Computed values

| Compound | Space group | System | Method | Result |
|---|---|---|---|---|
| trigonal Ga₉In₃N₂ | P3̄m1 | - | HISS | V/N 18.3 A^3/atom |
| foordite (tin niobate) | - | (001) biaxial strain, ε = +1.5% | DFT-r2SCAN | total energy per atom referenced to zero strain 3.691 meV per atom; avg. in-plane stress (+ = tension) 3.254 GPa |